Computed values

Calculations on wurtzite MgO (P63mc) with PBE yield a formation energy from the elements of -2.61 eV/atom. When MgO (periclase) is measured, the formation enthalpy is -143.81 kcal/mol (single crystal, 298.15 K, macrocrystal).
With PBE, we obtain for cubic zirconium nitride fluoride (F-43m) (uniaxial [001] strain of -0.5%) an average high-frequency dielectric constant of 6.738.
With GFN1-xTB (tight binding), we obtain for rhombohedral ordered AlP0.5As0.5 (R3m) ((0001)-plane biaxial strain: +3%) a volume per atom of 22.4 Å³/atom.
With r²SCAN+rVV10, we obtain for tetragonal ordered Zr0.5Ti0.5O2 (I-4m2) an orientationally averaged effective hole mass (harmonic average) of 2.668 m₀.
Calculations on InB5N6 (Cm) with r2SCAN yield a theoretical density of 4.449 g/cm^3, an average nearest-neighbour interatomic distance of 1.538 Å, a cell length a of 9.299 Å, a b-axis length of 2.609 Å, a cell length c of 8.160 Å and a lattice parameter β (conventional cell) of 107.5 degrees.
Calculations on trigonal WMoS3Se (P3m1) ((0001)-plane biaxial strain: -3%) with HSEsol yield a calculated energy gap of 1.32 eV.
Calculations on monoclinic W2Re2Se7Te (Pm) with r²SCAN+D3(BJ) yield a theoretical density of 9.393 g/cm^3, an average nearest-neighbour interatomic distance of 2.531 Å, a cell length a of 5.774 Å, a b-axis length of 3.278 Å, a cell length c of 13.27 Å and a lattice parameter β (conventional cell) of 90.27 degrees.
With r2SCAN, we obtain for tetragonal KSn2I5 (I4/mcm) a volume per atom of 40.1 Å³/atom.
With r2SCAN, we obtain for a sheet of GaN a m_e* of 0.24 m₀.
With PBEsol, we obtain for orthorhombic VOSe (Cmmm) (uniaxial [100] strain of -2.4%) a magnetic moment per atom of 0.34 μ_B/atom.
With PBE+SOC, we obtain for Hf2MoN3 (Immm) (at 12 GPa) a DOS within ~0.2 eV of E_F of 0.347 states/eV per atom.
With PBEsol, we obtain for trigonal YScInN3 (P3m1) a calculated E_g (direct) of 1.973 eV.
Calculations on hexagonal ordered W0.5Mo0.5Se2 (P-6m2) with PET-OMAD-S+D3(BJ) (machine-learned potential) yield a volume per atom of 18.8 Å³/atom.
With PBEsol, we obtain for trigonal AlCu2InO4 (P-3m1) ((0001)-plane biaxial strain: -0.8%) (remark: without LO-TO splitting) a top zone-centre optical mode of 753 1/cm.
Calculations on tetragonal PtPdNi2 (P4mm) with PBE yield an intraband plasma frequency ω_p (E ∥ c) of 5.207 eV, a ρ × λ (directional average) of 6.777 10⁻¹⁶ Ω m², a basal-plane ρλ of 6.114 10⁻¹⁶ Ω m² and a ρ_0 × λ (∥ c) of 8.651 10⁻¹⁶ Ω m².
With PBEsol, we obtain for HfZr2SiO8 (Amm2) a m_e* of 0.78 m₀.
With PBEsol, we obtain for monoclinic Al3P2As (Cc) (remark: without LO-TO splitting) a top zone-centre optical mode of 430 1/cm.
With PET-OMat-S+D3(BJ) (machine-learned potential), we obtain for AlB5N3P3 (C2) a formation energy from the elements of -0.34 eV/atom.
With PBE, we obtain for tetragonal NaBi (P4/mmm) (pressurized to 1.5 GPa) (remark: without LO-TO splitting) a top zone-centre optical mode of 173 1/cm.
Calculations on hexagonal Ti2TaAlC2 (P63/mmc) with r2SCAN yield a DOS within ~0.4 eV of E_F of 0.328 states/eV per atom.
Calculations on B20 manganese monosilicide with revTPSS yield a magnetic moment per atom of 0.50 μ_B/atom. When it is measured, the saturation moment per atom is 0.2 μB (B20, spontaneous moment per Mn; helimagnetic in zero field).
With rVV10, we obtain for Mn2CoNi (Pmmm) a calculated energy gap of 0.00 eV.
With PET-OMAD-S (machine-learned potential), we obtain for orthorhombic NbTi3Si4 (Pmmm) a G_H of 50.38 GPa and a VRH-averaged elastic modulus E of 134.8 GPa.
With PBE+D3(BJ), we obtain for WSTe (R3m) (-0.5% biaxial strain in the (0001) plane) a strain along the (0001) plane normal of 0.289 %.
With PW91, we obtain for rhombohedral Li2ZrWO6 (R3) ((0001)-plane biaxial strain: -4.5%) an orientationally averaged effective hole mass (harmonic average) of 1.759 m₀, a strain energy per atom of 31.90 meV/atom and an average in-plane stress (σ_xx + σ_yy)/2 (tensile > 0) of -10.95 GPa.
With PBE, we obtain for orthorhombic Au2PbPSb (Amm2) ((001)-plane biaxial strain: +3%) a volume per atom of 27.7 Å³/atom.
With PBE, we obtain for orthorhombic Sn2PbSi (Pmm2) a theoretical density of 5.850 g/cm^3, an average nearest-neighbour interatomic distance of 2.741 Å, a cell length a of 4.509 Å, a b-axis length of 4.569 Å, a cell length c of 6.512 Å and an average nearest-neighbor distance at the 4-coordinate Pb site of 2.825 Å.
Calculations on tetragonal SrCaHf2O6 (I-42m) ((001)-plane biaxial strain: -3.6%) with PBEsol (remark: doubtful) yield an orientationally averaged effective hole mass (harmonic average) of 0.836 m₀.
Calculations on GeSi11 (P-4m2) (+1.2% biaxial strain in the (001) plane) with PET-OMat-S (machine-learned potential) yield a volume per atom of 21.0 Å³/atom.
With PBEsol, we obtain for rhombohedral Nb2Si3C5 (R3m) a DOS within ~0.2 eV of E_F of 0.377 states/eV per atom.
Calculations on tetragonal Pb2HfTiO6 (P4mm) (pressurized to 15 GPa) with PBE yield a cell length a of 3.949 Å, a cell length c of 8.020 Å, a theoretical density of 9.783 g/cm^3, an average nearest-neighbour interatomic distance of 2.064 Å, a min. Hf–1NN distance of 1.970 Å and a longest Hf bond length in the first coordination shell of 2.001 Å.
With r²SCAN+rVV10, we obtain for orthorhombic Ru3Pt (Pmm2) a DOS within ~0.2 eV of E_F of 1.022 states/eV per atom and an average Fermi velocity of 4.081 10⁵ m/s.